First-principles data

We ran r2SCAN on a (100)-oriented surface of ScHfCu (P4/nmm) (d$_{slab}$ = 6.3 Å) and found that its work function is 3.35 eV.

We ran r2SCAN on Fe$_6$Co$_2$PdPtNi$_2$ (Cm) (remark: doubtful: it includes the strain energy of another functional's geometry) and found that its formation energy is -0.07 eV/atom.

We ran LDA on HfZr$_2$S$_4$Se$_2$ (P$\bar{3}$m1) and found that its computed widest gap near the Fermi level is 0.453 eV and its computed gap between filled and empty levels is 0.453 eV.

We ran LDA on the V$_\text{Sn}^{0}$ defect (6-fold site) in La$_2$Ag$_2$Sn$_3$ (P2$_1$/m) (relative to the pure elements, supercell of 28 atoms) (remark: doubtful: it includes the strain energy of another functional's geometry) and found that its formation energy is 2.60 eV.

When a (101)-oriented surface of VMo$_4$Ge$_3$ (I4/mcm) (d$_{slab}$ = 8.7 Å) is calculated with r2SCAN, the mean distance to the nearest neighbour is 2.550 Å, the distance between the film's outermost nuclei is 7.384 Å and the shortest distance between two atoms is 2.425 Å.

When the Zn$_\text{Ag}$ defect (next to 4 Ag and 8 Al) in Ag$_3$Al$_5$ (P$\bar{4}$m2) (1 out of 12) is calculated with r2SCAN (remark: doubtful), the density of states within about 0.4 eV of the Fermi level is 0.350 states/eV per atom.

We ran WC on the S$_\text{Cl}$ defect in Rb$_2$TiCl$_4$Br$_2$ (I4/mmm) (1 out of 16) (remark: doubtful: it includes the strain energy of another functional's geometry) and found that its substitution energy is 2.61 eV.

We ran r²SCAN+rVV10+SOC on an isolated sheet of Ga$_6$Te$_3$SeS$_2$ (Cm) (2 monolayers) and found that its computed band gap is 1.62 eV.

When a (110) slab of Cs$_2$Rh$_2$NiS$_4$ (with a thickness of about 8 Å, orientation given in the ordered crystal's own axes) is calculated with r2SCAN, the density of states within about 0.2 eV of the Fermi level is 0.592 states/eV per atom, the spin polarisation near the Fermi level is 17.55 % and the largest spin moment on one atom is 0.503 μB.

When a (110)-oriented surface of Fe$_2$CoPtB$_2$ (Fmm2) (d$_{slab}$ = 5.5 Å) is calculated with PBEsol, the mean distance to the nearest neighbour is 2.090 Å, the distance between the film's outermost nuclei is 4.647 Å and the shortest distance between two atoms is 2.019 Å.

When the V$_\text{W}^{0}$ defect in NbWSiC$_3$ (P3m1) (24-atom supercell) is calculated with r²SCAN-L (remark: doubtful: the average over energy may be far from the value at the Fermi level itself, and can even change the other way), the density of states within about 0.4 eV of the Fermi level is 0.427 states/eV per atom.

We ran LDA on In substituting for Sn in Ga5AlSn (P4/mmm) (1 in 4) and found that its density of states within about 0.4 eV of the Fermi level is 0.396 states/eV per atom.